Computed values

bare, unpassivated (110) In₀.₅Ga₀.₅As, F atom (bonded to Ga of the surface) of reacted SF6 (split into F3S (with no bond to the surface), F (on In), F (on As) and F (on Ga)), coverage 0.69 per nm² / r²SCAN+rVV10 (remark: the alloy is an ordered stand-in; other products may be lower) / bond length F-Ga (to the surface): 1.87 Å / height above the adsorbate-free surface's top heavy atom: 1.0 Å